Within rev-vdW-DF2, PtTa2S6 [#12] is found to have a magnetic moment of 0.00 μB/atom.